Computed values

Task: estimate the DFT (r2SCAN) result for the Lomer edge dislocation in GaP in F-43m (Burgers vector 1/2⟨110⟩, line along ⟨110⟩, glide plane (001), core structure: 5/7 ring, dipole array with cores 19 Å apart) (remark: not checked against measurements; the crystal between the cell's cores is strongly sheared).
Answer: minimum bond angle at the P core 94 °, largest bond angle in the P core 128 °, (ΔV/V_bulk)_min of the atomic Voronoi cells at the P core -10.9 % and maximum Voronoi volumetric strain of an atom at the P core, relative to bulk 18.0 %